Calculated properties

MnCoB₄ (110) [Pmm2, #25], 4.7 Å thick layer by DFT (LDA) (remark: doubtful: it includes the strain energy of another functional's geometry) -> surface energy σ 3.10 J/m²
Al₅InN₆ (101̄0) [P31m, #157], 9.6 Å thick layer by PET-MAD-S 1.6 (machine-learned potential) -> surface energy σ 2.35 J/m²
GaAlN₂ (112̄0) [R3m, #160], 6.3 Å thick layer by DFT (LDA) (remark: doubtful: it includes the strain energy of another functional's geometry) -> surface energy σ 2.39 J/m²
In₂AlSb₃ (100) [I4̄m2, #119], 6.8 Å thick layer by PBEsol+D3(BJ) (remark: doubtful: it includes the strain energy of another functional's geometry) -> surface energy σ 0.77 J/m²